DFT results

Within PBEsol, gallium- and tungsten-doped TiO2 anatase (2 Ga and 1 W in place of titanium in 16 formula units) (lowest arrangement found, stress-free, space group P-4m2, the ideal anatase cell's axes a ≤ b, single domain at 0 K and fixed strain) (remark: the same calculation in r2SCAN+rVV10 missed its lab check) is found to have a ⟨ε_s⟩ of 42.7, an ε_s along a of 51.7, a static κ along the b axis of 51.7 and a c-axis static dielectric constant of 24.6.